Lu4SiS3 (I4/mmm, #139) | PBEsol | B0: 97 GPa
ZnHgMg2S4 (I-42m, #121) | r²SCANh | magnetic moment: 0.00 μB/atom
cesium strontium chloride (CsSrCl3) (Pnma, #62), wavelength: 589 | HSE06 with independent particles, at 589 nm | index of refraction at λ = 589 nm (HSE06, if hν is below the direct bandgap): 1.62 | 589 nm birefringence with the HSE06 hybrid functional (if the photon energy is less than the direct gap): 0.002
STGS (Sr3Ga3TaSi2O14) (P321, #150), start: r²SCAN | G0W0@r²SCAN | smallest vertical quasi-particle gap at the G₀W₀ level with an r²SCAN reference: 6.75 eV | ΔEg (direct minus fundamental, G0W0 from r²SCAN): 0.06 eV
CoZrSc2 (Cmcm, #63), (010)-oriented surface, no spin | r²SCAN | work function: 3.60 eV
Cd4TeSe3 (Pmm2, #25), (010)-oriented surface | the study of adsorption in HSE06 (starting from r²SCAN+rVV10's structures) | CO adsorption energy (HSE06): -0.21 eV
Al3Cu2La (P6/mmm, #191) | r²SCAN | magnetic moment: 0.00 μB/atom
Nb27O (I4/mmm, #139), no spin | r²SCAN | mean atomic volume: 17.6 Å3/atom
Ca(NH2)2 (P21/c) | r²SCAN+rVV10 | magnetic moment: 0.00 μB/atom
GaNbTi (P63/mmc, #194), (11-20)-oriented surface | r²SCAN | work function: 4.49 eV
Li4OI2 (I4/mmm, #139), scheme: MBD-FI, parts: layers | HSE06 without dispersion (on r²SCAN+D4's structures) | E_exf (HSE06, no dispersion): 0.9 meV/Å²
δ-hafnium nitride, dilute Pb impurity | r²SCAN | solution energy of Pb on the N site: 8.97 eV | N-site substitutional solution enthalpy of Pb at solute saturation: 8.97 eV | misfit volume of substitutional lead on the nitrogen sublattice: 25.6 Å3
Mg2SnGeP4 (I-4), Li on Mg's site | the study of a defect (r²SCAN, against HSE06's band edges) | dopant formation energy at mid-gap: 0.76 eV
CdIn4As4S (R3m), interstitial H | a hydrogen-like model (on r²SCAN+rVV10's band mass) (remark: a hydrogen-like estimate) | deepest defect level measured from the nearest band edge: 0.00 eV | defect donor level below the conduction band edge: 0.00 eV
cobalt antimony sulfide (CoSbS) (Pbca, #61), neutral Sb vacancy (VSb) | r²SCAN+rVV10 | vacancy-induced change in total magnetic moment: 1.03 μB
CoNiLiS4 (Imma, #74), no spin | r²SCAN | shear modulus μ: 39 GPa | tensile modulus: 101 GPa